DFT results

NdTl3 (#221) was studied in r²SCAN, where its unscreened plasma frequency equals 5.84 eV, its root mean square (RMS) electron velocity on the Fermi surface equals 8.79 ×10⁵ m/s and its resistivity–mean free path product (ρλ) equals 13.7 ×10⁻¹⁶ Ω m².
Within r²SCAN+U, Na2NiCl2F2 (#12) is found to have an electron mass parallel to the b-axis of 1.7 mₑ and an electron mass parallel to the c-axis of 10 mₑ.
CeYbCuTe3 (#63) was studied in r²SCAN+rVV10, where its formation energy equals -1.31 eV per atom.
Mn2NiRhN (#123) was studied in r²SCAN, where its unscreened Drude ħω_p equals 3.59 eV, its lowest principal unscreened plasma frequency equals 3.29 eV, its first (lowest) plasmon energy equals 9.03 eV, its solar absorptance αs (opaque) equals 41 %, its luminous transmittance of a 10 nm thick film equals 21 % and its bandwidth of hyperbolic dispersion equals 0.00 eV.